Simulation summary

We ran HSE06+D3(BJ) on C8H6Te2 [P21/c] and found that its volume is 13 Å³/atom.
When cubic Hf4BC3 [Pm-3m] (uniaxial strain ε = +0.8% along [111]) is calculated with r2SCAN, the density of states within about 0.2 eV of the Fermi level is 0.255 states/eV per atom, the energy relative to the unstrained cell is 0.917 meV/atom and the uniaxial stress, positive in tension is 3.042 GPa.
When PtAl5 [P-3m1] is calculated with PBEsol, the volume is 16 Å³/atom.
We ran rVV10 on tetragonal Sn2HgS3 [I4/mmm] and found that its volume is 24 Å³/atom.